First-principles data

Formula  System  Functional  Remark  Result
bare Ru(0001)  tris(acetylacetonato)rhodium adsorbed on a full inhibitor layer of (dimethylamino)trimethylsilane (bound by SiMe3(NMe2) → SiC5H14N* + ½ H2; 1.9 per nm²), 1.57 nm² cell  r²SCAN+rVV10  not checked against measurements  energy of molecular adsorption, with negative values meaning bound -0.86 eV
amorphous HfO₂ with 6.7×10¹⁴ OH/cm²  reaction O-H* + HfCp(OMe)3 → O-Hf(C5H5)(OMe)2* + MeOH (HfCp(OMe)3 = (cyclopentadienyl)trimethoxohafnium) at a full inhibitor layer of butanethiol (bound by BuSH + OH* → C4H9S* + H2O; 3.3 per nm²), 1.19 nm² periodic slab model  HSE06-D3(BJ)//r²SCAN+rVV10  not checked against measurements; a surface atom is drawn up, over an unknown barrier; an unconfirmed saddle; one patch of a glass that a learned potential made  transition-state energy referenced to the reactants at infinite separation 0.27 eV; E_a from the adsorbed state 1.04 eV; inhibitor-induced shift in transition-state energy (inhibited minus uninhibited surface, each at its best site) 2.20 eV
(0001) facet of hexagonal La₂O₃ bearing 10.0 hydroxyl (OH) groups per square nanometer  reaction [C6H6N]* + HfCl4 → Cl* + [C6H6N]HfCl3 at a full inhibitor layer of aniline (bound by aniline + OH* → C6H6N* + H2O; 3.3 per nm²), less one molecule per cell,, 1.20 nm² periodic slab model  ωB97M-V//r²SCAN+rVV10  not checked against measurements; in the adsorbed product the ligand only bridges to the surface; the slab has a lower form; the surface has many forms, and lower ones may exist  reaction energy with the products still adsorbed, referenced to the separated reactants -1.90 eV
bare tungsten(110)  reaction MoCp2H2 → C10H11Mo* + H* (by C-H scission; MoCp2H2 = bis(cyclopentadienyl)dihydridomolybdenum) at a full inhibitor layer of aniline (bound by aniline → C6H6N* + ½ H2; 2.7 per nm²), 1.48 nm² periodic slab model  r²SCAN+rVV10  an unconfirmed saddle; the inhibitors move aside, over an unknown barrier  C–H distance between the reacting atoms in the transition state 1.42 Å; H–W distance between the reacting atoms in the transition state 1.83 Å; C–W distance between the reacting atoms in the transition state 2.90 Å
bare copper(110)  MoO2Cl2 adsorbed on a full inhibitor layer of aniline (bound by aniline → C6H6N* + ½ H2; 3.7 per nm²), less one molecule per cell,, 1.08 nm² surface unit cell, gas-phase pressure of 10 Pa  transition-state theory on optB88-vdW//r²SCAN+rVV10  not checked against measurements; with estimated vibrations  log10 of the equilibrium fractional coverage by the intact molecule at 400 °C, ignoring reactions 0.0
clean TiN(100)  reaction [C2H3O2]* + Ru(EtCp)(NC4H4) → EtCp* + [C2H3O2]Ru(NC4H4)* (Ru(EtCp)(NC4H4) = (ethylcyclopentadienyl)(pyrrolyl)ruthenium) at a full inhibitor layer of acetic acid (bound by AcOH → C2H3O2* + ½ H2; 5.6 per nm²), 1.78 nm² periodic slab model  rev-vdW-DF2//r²SCAN+rVV10  not checked against measurements; from a constrained structure, not a true saddle; its electronic state is in doubt  E_a from the adsorbed state 5.37 eV
amorphous SiO₂ with 4.1×10¹⁴ OH/cm²  (1,3-cyclohexadiene)(methylcyclopentadienyl)iridium adsorbed on a full inhibitor layer of (dimethylamino)trimethylsilane (bound by SiMe3(NMe2) + H* → SiC3H9* + C2H7N; 2.8 per nm²), 1.45 nm² periodic slab model  r²SCAN+rVV10  not checked against measurements; one patch of a glass that a learned potential made; the slab has a lower form  energy of molecular adsorption, with negative values meaning bound -0.63 eV
amorphous Al₂O₃ with 7.2×10¹⁴ OH/cm²  reaction O-H* + ZnEt2 → O-ZnEt* + C2H6 (ZnEt2 = diethylzinc) at a full inhibitor layer of (dimethylamino)trimethylsilane (bound by SiMe3(NMe2) + H* → SiC3H9* + C2H7N; 2.7 per nm²), 1.11 nm² periodic slab model  rev-vdW-DF2//r²SCAN+rVV10  not checked against measurements; one patch of a glass that a learned potential made; the slab has a lower form  transition-state energy referenced to the reactants at infinite separation 0.18 eV; E_a from the adsorbed state 0.80 eV; inhibitor-induced shift in transition-state energy (inhibited minus uninhibited surface, each at its best site) 0.60 eV; reaction energy with the products still adsorbed, referenced to the separated reactants -1.37 eV; reaction energy from the separated reactants to the separated products -1.16 eV
m-ZrO₂(1̄11) hydroxylated with 4.5 bridging OH nm⁻²  reaction O-[C5H13O2Si]* + MoCl5 → O-MoCl4* + [C5H13O2Si]Cl* at a full inhibitor layer of trimethoxy(propyl)silane (bound by Si(nPr)(OMe)3 + H* → SiC5H13O2* + CH4O; 2.3 per nm²), less one molecule per cell,, 1.33 nm² periodic slab model  rev-vdW-DF2//r²SCAN+rVV10  not checked against measurements; other bonds change too  reaction energy with the products still adsorbed, referenced to the separated reactants -2.16 eV
hydroxylated wurtzite ZnO(0001) (5.6 bridging OH/nm²)  reaction Hf(NMe2)4 → Hf(NMe2)3* + NMe2* (Hf(NMe2)4 = tetrakis(dimethylamido)hafnium) at a full inhibitor layer of (dimethylamino)trimethylsilane (bound by SiMe3(NMe2) + H* → SiC3H9* + C2H7N; 2.8 per nm²), less one molecule per cell,, 1.44 nm² surface unit cell, gas-phase pressure of 10 Pa  transition-state theory on r²SCAN+rVV10  not checked against measurements; a lower path may exist; a surface atom is drawn up, over an unknown barrier; from a constrained structure, not a true saddle; the polar slab has an unscreened field; the top may be a constrained point on the way into the layer; with estimated vibrations  log10 of the pre-exponential factor for the reaction from the adsorbed state in s⁻¹ at 250 °C 13.1; log10(k/s⁻¹) from the adsorbed state at 250 °C -3.1
bare molybdenum(110)  reaction CH3O3S* → CH3O2S* + O* at a full inhibitor layer of methanesulfonic acid (bound by MeSO3H → CH3SO3* + ½ H2; 5.9 per nm²), 1.54 nm² periodic slab model  r²SCAN+rVV10  -  S–O separation at the saddle point for the bond that breaks 1.92 Å; lower bound on the magnitude of the imaginary vibrational frequency at the transition state 558 cm^-1; zero-point energy change from the reactant state to the transition state -0.08 eV
β-Si3N4(0001) with 6.0 OH and 6.0 NH per nm², carrying the product of O-H* + Ru(PhEt)(Et-chd) → O-Ru(PhEt)(Et-chd·H)*  H2 adsorbed, 1.50 nm² cell  transition-state theory on r²SCAN+rVV10  not checked against measurements; the slab has a lower form  log10 of the pre-exponential for desorption of the adsorbed molecule without reaction, in s⁻¹, at 250 °C 12.8; log10(k_des/s⁻¹) for molecular desorption at 150 °C 12.9; log10(k_des/s⁻¹) for molecular desorption at 250 °C 12.9; log10(k_des/s⁻¹) for molecular desorption at 350 °C 12.9; log10(k_des/s⁻¹) for molecular desorption at 450 °C 12.8
Ge(100)-2×1:H, with a single H on every dimer atom  reaction Ge-H* + Si2H6 → Ge-SiH3* + SiH4, 1.28 nm² periodic slab model  HSE06-D3(BJ)//r²SCAN+rVV10  r2SCAN+rVV10 missed its lab check on barriers; other bonds change too  E_a from the adsorbed state 2.10 eV; transition-state energy referenced to the reactants at infinite separation 1.54 eV
bare rhodium(111)  reaction Ru(tmm)(CO)3 → C7H5O3Ru* + H* (by C-H scission; Ru(tmm)(CO)3 = tricarbonyl(trimethylenemethane)ruthenium) at a full inhibitor layer of (dimethylamino)trimethylsilane (bound by SiMe3(NMe2) → SiC5H14N* + ½ H2; 2.0 per nm²), 0.99 nm² surface unit cell, gas-phase pressure of 10 Pa  transition-state theory on rev-vdW-DF2//r²SCAN+rVV10  not checked against measurements; its electronic state is in doubt; r2SCAN+rVV10's magnetism here may be an artefact; with estimated vibrations  Arrhenius activation energy at 250 °C, relative to the adsorbed state 1.00 eV; log10(k/s⁻¹) from the adsorbed state at 250 °C 1.7; log10(k_−1/s⁻¹) for the reverse step at 250 °C 8.1; log10 of the reaction probability per surface collision at 250 °C -10.6
disordered RuO₂ on Ru(0001) with an OH density of 3.8 nm⁻² (ruthenium native-oxide model)  reaction O-H* + Ru(EtCp)2 → O-Ru(EtCp)* + EtCpH (Ru(EtCp)2 = bis(ethylcyclopentadienyl)ruthenium) at a full inhibitor layer of bis(dimethylamino)dimethylsilane (bound by SiMe2(NMe2)2 + H* → SiC4H12N* + C2H7N; 1.9 per nm²), 1.57 nm² periodic slab model  optB88-vdW//r²SCAN+rVV10  not checked against measurements; its electronic state is in doubt; one patch of a glass that a learned potential made  reaction energy from the separated reactants to the separated products 1.10 eV
H-covered Si₀.₅Ge₀.₅(100)-(2×1) in which both atoms of every dimer carry one H each  reaction Ru(dmbd)(CO)3 → Ru(dmbd)(CO)2* + CO (Ru(dmbd)(CO)3 = tricarbonyl(2,3-dimethylbutadiene)ruthenium), 1.22 nm² surface unit cell, gas-phase pressure of 10 Pa  transition-state theory on rev-vdW-DF2//r²SCAN+rVV10  this method missed its lab check on sticking probabilities; one random arrangement of the alloy; with estimated vibrations  log10 of the net rate per site in s⁻¹ at 150 °C, for this reaction in the absence of competing ones -13.4; log10 of the net rate per site in s⁻¹ at 250 °C, for this reaction in the absence of competing ones -10.9; log10 of the net rate per site in s⁻¹ at 350 °C, for this reaction in the absence of competing ones -9.1; log10 of the net rate per site in s⁻¹ at 450 °C, for this reaction in the absence of competing ones -7.9
Cu₂O(100) terminated by 5.6 bridging OH per nm² (native Cu oxide model) with the chemisorbed product of MoO₂Br₂ at O-H*, namely O-MoO₂Br*, after HBr is eliminated  H2 adsorbed, 1.43 nm² surface unit cell, gas-phase pressure of 10 Pa  transition-state theory on rev-vdW-DF2//r²SCAN+rVV10  not checked against measurements  log10 of the equilibrium fractional coverage by the intact molecule at 250 °C, ignoring reactions -7.0